DFT-r2SCAN gives a Zr_Hf center in tetragonal HfO2 (remark: this charge state isn't settled) a nearest-neighbour Zr–O distance, charge state +2 of 2.02 Å, a displacement of Zr from the lattice site in charge state +2 of 0.30 Å, a nearest-neighbour Zr–O distance, charge state -4 of 2.20 Å and a displacement of Zr from the lattice site in charge state -4 of 0.40 Å.
DD-RSH-CAM gives Zr on Sn's site in rutile SnO2 (P42/mnm) (remark: this charge state isn't settled) a nearest-neighbour Zr–O distance, charge state +2 of 1.96 Å, a displacement of Zr from the lattice site in charge state +2 of 0.36 Å, a nearest-neighbour Zr–O distance, charge state +1 of 1.98 Å and a displacement of Zr from the lattice site in charge state +1 of 0.21 Å.
DFT-r2SCAN predicts that Zr on Be's site in wurtzite BeO (P63mc) has a nearest-neighbour Zr–O distance, charge state +2 of 1.93 Å, a displacement of Zr from the lattice site in charge state +2 of 0.12 Å, a nearest-neighbour Zr–O distance, charge state +1 of 1.96 Å, a displacement of Zr from the lattice site in charge state +1 of 0.20 Å, a nearest-neighbour Zr–O distance, charge state 0 of 2.04 Å and a displacement of Zr from the lattice site in charge state 0 of 0.26 Å.